First-principles data

CCSD(T)//ωB97X-D3(BJ) gives the gas-phase dissociative ionization e⁻ + tBuF → CH3CFCH3⁺ + CH3 + 2 e⁻ (parent molecule: tert-butyl fluoride) a thermochemical threshold energy at 0 K of 10.99 eV.